First-principles data

## Li4BiScO6 [C2]
DFT-r2SCAN results
mean electron mass: 0.77 m_e

## AuRhS₂ [R3̄m]
DFT-r2SCAN results
mean electron mass: 0.37 m_e

## Cs₅TlF₆ [C2/m]
DFT-r2SCAN results
mean electron mass: 1.90 m_e

## Pb2ScPaO6 [C2/m]
DFT-r2SCAN results
mean electron mass: 0.39 m_e

## WMo3Se4S4 [P3m1]
r2SCAN+rVV10 results
mean electron mass: 0.64 m_e

## BaNd₂ZnO₅ [I4/mcm]
DFT-r2SCAN results
mean electron mass: 0.76 m_e

## C₁₂H₁₄ClN₃ [P1̄]
r2SCAN+rVV10 results
mean electron mass: 2.30 m_e

## Ca₂Ga₂O₅ [Ima2]
DFT-r2SCAN results
mean electron mass: 0.34 m_e

## Li3PaGe2Se6 [C2/m]
DFT-r2SCAN results
mean electron mass: 38.00 m_e

## Cs₂VCl₃F [Immm]
r2SCAN+U+rVV10 results
mean electron mass: 1.50 m_e

## CuInZrS₃ [P2₁/m]
DFT-r2SCAN results
mean electron mass: 0.85 m_e

## CsTl₂ScCl₆ [R3̄]
r2SCAN+rVV10 results
mean electron mass: 4.20 m_e

## CuGe₂P₃ [Imm2]
HSE06 + spin-orbit coupling results
mean electron mass: 0.20 m_e

## Sr₃InRhO₆ [R3̄c]
DFT-r2SCAN results
mean electron mass: 0.46 m_e

## C₃H₃F₃LiNO₃S [P2₁/c]
r2SCAN+rVV10 results
mean electron mass: 11.00 m_e

## YCrMoO₆ [P3̄1c]
r2SCAN+U results
mean electron mass: 2.20 m_e

## CsMoF₅ [C2/c]
r2SCAN+U results
mean electron mass: 21.00 m_e

## CsK4AgP2 [P63/mmc]
r2SCAN+rVV10 results
mean electron mass: 0.27 m_e

## nickel titanate (NiTiO₃) [P1]
r2SCAN+U results
mean electron mass: 11.00 m_e

## MnTi2O5 [C2/c]
r2SCAN+U results
mean electron mass: 2.10 m_e

## AlTi₄Se₄S₄ [F4̄3m]
DFT-r2SCAN results
mean electron mass: 1.80 m_e

## Sr2Zn2As3 [C2/m]
DFT-r2SCAN results
mean electron mass: 0.28 m_e

## Cu₂HgSnTeSe₃ [Cm]
HSE06 + spin-orbit coupling results
mean electron mass: 0.06 m_e

## K₂BiAuCl₆ [P1]
r2SCAN+rVV10 results
mean electron mass: 1.40 m_e